Simulation summary

orthorhombic La2RhAl (space group Amm2) by r²SCAN → worst-axis ρ_0λ 21.0 ×10⁻¹⁶ Ω m²
triclinic Cs2H3AsSeO8 (space group P-1) by r²SCAN → electron effective mass at 6° from the c axis 0.56 m0, electron effective mass at 6° from the normal to the ac plane 0.58 m0, effective mass m_n* for electrons 2° away from the a axis 0.65 m0
Sr3In(BO3)3 (space group R-3) by r²SCAN → electron effective mass for density of states calculations 0.60 m0, effective conduction band density of states (300 K) 1.2e+19 cm^-3, energy offset of the second conduction band from the first 1.68 eV, hole effective mass m_h* 14 m0, m*_DOS,h 23 m0, effective density of states at the valence band edge at 300 K 2.8e+21 cm^-3
orthorhombic SrInI3 (space group Cmcm) by r²SCAN+rVV10 → electron mass parallel to the a-axis 0.41 m0, c-axis electron effective mass 0.67 m0, electron effective mass along the b axis 0.74 m0
tetragonal Mg4RhAg3 (space group P4/mmm) by r²SCAN → average partial charge on magnesium by Bader partitioning 1.56 e, average partial charge on rhodium by Bader partitioning -1.98 e, average partial charge on silver by Bader partitioning -1.42 e
tetragonal CaScGa2 (space group P4/mmm) by r²SCAN → imaginary part of the interband dielectric function at 0.5 eV 22, imaginary part of the interband dielectric function at 0.75 eV 30, imaginary part of the interband dielectric function at 1 eV 21, imaginary part of the interband dielectric function at 1.25 eV 20, imaginary part of the interband dielectric function at 1.5 eV 22, imaginary part of the interband dielectric function at 2 eV 25
orthorhombic Sr2MgUS5 (space group Cmc2_1) by HSE → calculated minimum vertical gap between the valence and conduction bands 2.34 eV
hexagonal BaPt2Ga (space group P6_3/mmc) by r²SCAN → L* (CIELAB colour) 76, a* (CIELAB colour) -3, colour coordinate b* 11, chroma C* 11
monoclinic TlBaNbSe4 (space group P2_1/m) by r²SCAN+rVV10 → ΔH_f -1.23 eV atom⁻¹
hexagonal Ba4Mg3H14 (space group P-62m) by HSE → calculated band gap 3.63 eV
monoclinic Na3Mn4Te6 (space group C2/m) by r²SCAN+rVV10 → absolute value of the spin moment μ_S at the Mn site (SOC included) 4.20 μ_B
AcInO2Se (space group P21/m) by r²SCAN → average Bader volume of In 16.2 Å^3, average Bader volume of Ac 23.9 Å^3, average Bader volume of O 15.9 Å^3, average Bader volume of Se 43.1 Å^3
monoclinic K2CaCl6 (space group C2/m) by r²SCAN + spin-orbit coupling → spin splitting of the valence band 0.00 meV, spin-splitting coefficient α_VB 0.00 eV Å, spin splitting Δ_CB 0.00 meV, conduction-band spin-splitting constant α 0.00 eV Å
C6H3OP (space group Pnma) by r²SCAN+rVV10 → ΔH_f 0.43 eV atom⁻¹
hexagonal Rb2MnF6 (space group P6_3mc) by r²SCAN+U → average Bader volume of Rb 24.3 Å^3, average Bader volume of Mn 6.2 Å^3, average Bader volume of F 15.0 Å^3
monoclinic BiCuS2 (space group Pm) by r²SCAN → ΔH_f -0.31 eV atom⁻¹ [experiment: BiCuS2 (Pnma): formation enthalpy -138.2 kJ/mol (298 K, EMF)]
cubic Fr2KLaF6 (space group Fm-3m) by r²SCAN → energy separation between the two highest valence bands 0.00 eV
monoclinic Y6AlTe5 (space group C2/m) by r²SCAN+rVV10 → reflectance (λ = 450 nm) 25 %, reflectance (λ = 550 nm) 33 %, reflectance (λ = 633 nm) 32 %, reflectance (λ = 650 nm) 32 %
orthorhombic ZrAgAl (space group Cmcm) by r²SCAN → imaginary part of the interband dielectric function at 0.5 eV 42, imaginary part of the interband dielectric function at 0.75 eV 27, imaginary part of the interband dielectric function at 1 eV 26, imaginary part of the interband dielectric function at 1.25 eV 28, imaginary part of the interband dielectric function at 1.5 eV 28, imaginary part of the interband dielectric function at 2 eV 26
tetragonal MnAu7In2Sb2 (space group I4/mmm) by r²SCAN → absolute value of the spin moment μ_S at the Mn site (SOC included) 4.36 μ_B
triclinic HfTi3O8 (space group P-1) by r²SCAN → energy separation between the two highest valence bands 0.01 eV
orthorhombic CaNiAu (space group Imma) by r²SCAN → average Bader volume of Ca 13.2 Å^3, average Bader volume of Ni 16.3 Å^3, average Bader volume of Au 24.3 Å^3
hexagonal LaNi6Si4 (space group P-6m2) by r²SCAN → volume 13.0 Å3/atom
orthorhombic Ca2GaAl (space group Cmcm) by r²SCAN → shear modulus of elasticity 31.1 GPa, Young's modulus of elasticity 75.8 GPa, Poisson coefficient 0.22, theoretical density 2.99 g/cm3, inverse volume compressibility 44.6 GPa, universal anisotropy index A^U 0.49